- Ba2Sr2Zn, (001) film, about 13 Å thick (on the ordered crystal's own axes): PBEsol+U+SOC DOS within ~0.2 eV of E_F 1.157 states/eV per atom
- (010)-oriented Ni2Ti2GeSi surface [Pmc2_1], d_slab = 7.0 Å: PBEsol DOS within ~0.2 eV of E_F 1.051 states/eV per atom
- (100)-oriented PdSr3Ba surface [I4mm], d_slab = 12.1 Å: r2SCAN+SOC DOS within ~0.2 eV of E_F 0.671 states/eV per atom
- (100)-oriented Au4Pd2Ti surface [C2/m], d_slab = 9.0 Å: r2SCAN DOS within ~0.2 eV of E_F 0.548 states/eV per atom
- HfTiMoNi, (110) film, about 9 Å thick: PBEsol DOS within ~0.2 eV of E_F 0.865 states/eV per atom
- (110)-oriented Ni3Co surface [P4/mmm], d_slab = 6.9 Å: LDA DOS within ~0.2 eV of E_F 1.495 states/eV per atom, spin polarization near E_F -72.18 %, largest local spin magnetic moment μ_spin 1.827 Bohr magnetons
- Al3PdSr [I4mm]: optB88-vdW DOS within ~0.2 eV of E_F 0.442 states/eV per atom
- (110)-oriented La2MgCa surface [P4/mmm], d_slab = 8.5 Å: r2SCAN+D3(BJ)-ATM DOS within ~0.2 eV of E_F 0.893 states/eV per atom